DFT results

compound, space group, method, result
ScIrGa5, P4/mmm, r2SCAN, Sc 3d PDOS per atom integrated over occupied states 2.1; mean energy of the filled scandium 3d states measured from the Fermi level -2.48 eV; Ir 5d PDOS per atom integrated over occupied states 8.1; mean energy of the filled iridium 5d states measured from the Fermi level -3.52 eV; Ga 4s PDOS per atom integrated over occupied states 1.1; mean energy of the filled gallium 4s states measured from the Fermi level -6.94 eV
C6H22BiCl6N3O, P-1, r²SCAN+rVV10, Bi 6p PDOS per atom integrated over occupied states 1.5; Bi 6p-band center vs. VBM (occupied states) -3.05 eV; C 2p PDOS per atom integrated over occupied states 3.0; C 2p-band center vs. VBM (occupied states) -4.96 eV; O 2p PDOS per atom integrated over occupied states 5.0; O 2p-band center vs. VBM (occupied states) -3.93 eV
K2CaYbBi2, P-4m2, r²SCAN+rVV10, K 3p PDOS per atom integrated over occupied states 6.0; K 3p-band center vs. VBM (occupied states) -15.86 eV; Yb 5d PDOS per atom integrated over occupied states 1.5; Yb 4f PDOS per atom integrated over occupied states 13.9; Yb 4f-band center vs. VBM (occupied states) -0.03 eV; Bi 6s PDOS per atom integrated over occupied states 1.7
Y2ScB6, Pbam, r2SCAN, Y 4d PDOS per atom integrated over occupied states 2.0; mean energy of the filled yttrium 4d states measured from the Fermi level -3.05 eV; Sc 3d PDOS per atom integrated over occupied states 1.8; mean energy of the filled scandium 3d states measured from the Fermi level -2.69 eV; B 2p PDOS per atom integrated over occupied states 2.5; mean energy of the filled boron 2p states measured from the Fermi level -3.38 eV
PdAgAuSn2, P4/nmm, r2SCAN, Sn 5s PDOS per atom integrated over occupied states 1.6; mean energy of the filled tin 5s states measured from the Fermi level -7.15 eV; Sn 5p PDOS per atom integrated over occupied states 2.5; mean energy of the filled tin 5p states measured from the Fermi level -3.64 eV
ZnAl3, R-3m, r2SCAN, Zn 3d PDOS per atom integrated over occupied states 9.9; mean energy of the filled zinc 3d states measured from the Fermi level -7.92 eV; Al 3p PDOS per atom integrated over occupied states 2.3; mean energy of the filled aluminum 3p states measured from the Fermi level -4.52 eV
SrAl4Se7, Pmn21, r²SCAN+rVV10, Al 3p PDOS per atom integrated over occupied states 1.7; Se 4p PDOS per atom integrated over occupied states 4.7; Se 4p-band center vs. VBM (occupied states) -1.96 eV
Zr3Pd3Zn2Al, Amm2, r2SCAN, Zr 4d PDOS per atom integrated over occupied states 3.1; mean energy of the filled zirconium 4d states measured from the Fermi level -2.26 eV; Pd 4d PDOS per atom integrated over occupied states 9.2; mean energy of the filled palladium 4d states measured from the Fermi level -3.99 eV; Zn 3d PDOS per atom integrated over occupied states 9.9; mean energy of the filled zinc 3d states measured from the Fermi level -7.23 eV
Ni3CuC, Pm-3m, r2SCAN, Ni 3d PDOS per atom integrated over occupied states 8.7; mean energy of the filled nickel 3d states measured from the Fermi level -2.07 eV; Cu 3d PDOS per atom integrated over occupied states 9.8; mean energy of the filled copper 3d states measured from the Fermi level -2.12 eV; C 2p PDOS per atom integrated over occupied states 3.5; mean energy of the filled carbon 2p states measured from the Fermi level -5.89 eV
K2NaFeF6, Fm-3m, r²SCAN+U, K 3p PDOS per atom integrated over occupied states 6.0; K 3p-band center vs. VBM (occupied states) -10.44 eV; Fe 3d PDOS per atom integrated over occupied states 5.5; Fe 3d-band center vs. VBM (occupied states) -4.96 eV; F 2p PDOS per atom integrated over occupied states 5.8; F 2p-band center vs. VBM (occupied states) -2.01 eV
La2IrAg, Pnma, r2SCAN, La 5d PDOS per atom integrated over occupied states 2.2; mean energy of the filled lanthanum 5d states measured from the Fermi level -2.19 eV; La 4f PDOS per atom integrated over occupied states 0.2; mean energy of the filled lanthanum 4f states measured from the Fermi level -2.11 eV; Ir 5d PDOS per atom integrated over occupied states 8.0; mean energy of the filled iridium 5d states measured from the Fermi level -2.56 eV
La2MgZn6, P-3m1, r2SCAN, La 5d PDOS per atom integrated over occupied states 3.0; mean energy of the filled lanthanum 5d states measured from the Fermi level -1.80 eV; La 4f PDOS per atom integrated over occupied states 0.2; mean energy of the filled lanthanum 4f states measured from the Fermi level -1.13 eV; Zn 3d PDOS per atom integrated over occupied states 10; mean energy of the filled zinc 3d states measured from the Fermi level -7.34 eV
YPdGa6, P4/mmm, r2SCAN, Y 4d PDOS per atom integrated over occupied states 2.0; mean energy of the filled yttrium 4d states measured from the Fermi level -2.73 eV; Pd 4d PDOS per atom integrated over occupied states 9.2; mean energy of the filled palladium 4d states measured from the Fermi level -4.20 eV; Ga 4s PDOS per atom integrated over occupied states 1.0; mean energy of the filled gallium 4s states measured from the Fermi level -7.13 eV
Pd8Ga2Ge, Immm, r2SCAN, Pd 4d PDOS per atom integrated over occupied states 9.3; mean energy of the filled palladium 4d states measured from the Fermi level -2.83 eV; Ga 4s PDOS per atom integrated over occupied states 1.2; mean energy of the filled gallium 4s states measured from the Fermi level -7.05 eV; Ga 4p PDOS per atom integrated over occupied states 2.1; mean energy of the filled gallium 4p states measured from the Fermi level -3.63 eV
AgInGa11, C2/m, r2SCAN, Ag 4d PDOS per atom integrated over occupied states 9.7; mean energy of the filled silver 4d states measured from the Fermi level -5.90 eV; In 5s PDOS per atom integrated over occupied states 1.4; mean energy of the filled indium 5s states measured from the Fermi level -3.84 eV; In 5p PDOS per atom integrated over occupied states 1.2; mean energy of the filled indium 5p states measured from the Fermi level -3.67 eV
Sr3AgFe2O8, Pmm2, r²SCAN+U, Ag 4d PDOS per atom integrated over occupied states 9.2; mean energy of the filled silver 4d states measured from the Fermi level -4.63 eV; Fe 3d PDOS per atom integrated over occupied states 5.6; mean energy of the filled iron 3d states measured from the Fermi level -5.94 eV; O 2p PDOS per atom integrated over occupied states 5.1; mean energy of the filled oxygen 2p states measured from the Fermi level -2.61 eV